RuPd3Pt12 [P4/mmm] by r2SCAN => electrons per atom (filled shells, Ru 4d) 7.1, band centre from the Fermi level (filled shells, Ru 4d) -3.04 eV, electrons per atom (filled shells, Pd 4d) 9.2, band centre from the Fermi level (filled shells, Pd 4d) -2.83 eV, electrons per atom (filled shells, Pt 5d) 8.9, band centre from the Fermi level (filled shells, Pt 5d) -3.41 eV
Ba3B6O11(OH)2 [Pc] by r2SCAN => electrons per atom (filled shells, Ba 5p) 5.9, band centre from the valence band top (filled shells, Ba 5p) -10.54 eV, electrons per atom (filled shells, H 1s) 0.4, band centre from the valence band top (filled shells, H 1s) -6.24 eV, electrons per atom (filled shells, B 2p) 1.1, band centre from the valence band top (filled shells, B 2p) -5.25 eV
CsTlF2 [C2/m, #12] by r2SCAN => electrons per atom (filled shells, Cs 5p) 5.9, band centre from the valence band top (filled shells, Cs 5p) -6.59 eV, electrons per atom (filled shells, Tl 6s) 1.8, band centre from the valence band top (filled shells, Tl 6s) -2.69 eV, electrons per atom (filled shells, Tl 6p) 0.6, band centre from the valence band top (filled shells, Tl 6p) -2.50 eV
Y4RhSnGe4 [C2/m] by r2SCAN => electrons per atom (filled shells, Sn 5p) 2.6, band centre from the Fermi level (filled shells, Sn 5p) -3.24 eV, electrons per atom (filled shells, Ge 4s) 1.3, band centre from the Fermi level (filled shells, Ge 4s) -9.01 eV, electrons per atom (filled shells, Ge 4p) 2.9, band centre from the Fermi level (filled shells, Ge 4p) -3.05 eV
C18H10F12I2N2 [P-1] by r²SCAN+rVV10 => electrons per atom (filled shells, I 5p) 4.8, band centre from the valence band top (filled shells, I 5p) -0.95 eV, electrons per atom (filled shells, F 2p) 5.2, band centre from the valence band top (filled shells, F 2p) -6.23 eV
La3Rh7Ir2 [R-3m, #166] by r2SCAN => electrons per atom (filled shells, Ir 5d) 7.9, band centre from the Fermi level (filled shells, Ir 5d) -2.72 eV
Mn3In2F8 [C2/m, #12] by r²SCAN+U+rVV10 => electrons per atom (filled shells, F 2p) 5.7, band centre from the valence band top (filled shells, F 2p) -4.92 eV
Y2BiFeO7 [Imma, #74] by r²SCAN+U => electrons per atom (filled shells, Y 4d) 1.1, band centre from the valence band top (filled shells, Y 4d) -3.51 eV, electrons per atom (filled shells, Bi 6s) 1.0, band centre from the valence band top (filled shells, Bi 6s) -9.86 eV, electrons per atom (filled shells, Bi 6p) 1.1, band centre from the valence band top (filled shells, Bi 6p) -5.25 eV
CsCd2Zn2As3 [P4mm] by r²SCAN+rVV10 => electrons per atom (filled shells, Cs 5p) 6.0, band centre from the valence band top (filled shells, Cs 5p) -9.15 eV, electrons per atom (filled shells, Cd 4d) 10, band centre from the valence band top (filled shells, Cd 4d) -9.10 eV, electrons per atom (filled shells, Zn 3d) 10, band centre from the valence band top (filled shells, Zn 3d) -7.35 eV
Ba2ZnSn [Fm-3m] by r2SCAN => electrons per atom (filled shells, Ba 5p) 6.0, band centre from the Fermi level (filled shells, Ba 5p) -14.20 eV, electrons per atom (filled shells, Zn 3d) 10, band centre from the Fermi level (filled shells, Zn 3d) -7.60 eV, electrons per atom (filled shells, Sn 5s) 1.7, band centre from the Fermi level (filled shells, Sn 5s) -6.62 eV
BaPdZn6 [P4/mmm, #123] by r2SCAN => electrons per atom (filled shells, Ba 5p) 6.0, band centre from the Fermi level (filled shells, Ba 5p) -13.52 eV, electrons per atom (filled shells, Pd 4d) 9.7, band centre from the Fermi level (filled shells, Pd 4d) -3.20 eV, electrons per atom (filled shells, Zn 3d) 10, band centre from the Fermi level (filled shells, Zn 3d) -7.36 eV
C14H6Ag2N2NiO10 [P-1, #2] by r²SCAN+rVV10 => electrons per atom (filled shells, Ag 4d) 9.9, band centre from the valence band top (filled shells, Ag 4d) -1.92 eV, electrons per atom (filled shells, Ni 3d) 8.2, band centre from the valence band top (filled shells, Ni 3d) -1.76 eV, electrons per atom (filled shells, C 2p) 2.3, band centre from the valence band top (filled shells, C 2p) -5.80 eV